Computed values

1. Zr2Hf2CN3 (space group #25), in the Hf2Ti2CN3 lattice: r2SCAN D(E) averaged from about 0.2 eV below to about 0.2 eV above EF 0.267 states/eV per atom
2. SnZnPbTe3 (space group #44), in the PbCdSnTe3 lattice: MACE-MPA-0 (machine-learned potential) frequency of the lowest Γ-point optical mode (negative values denote imaginary frequencies) -99.89 1/cm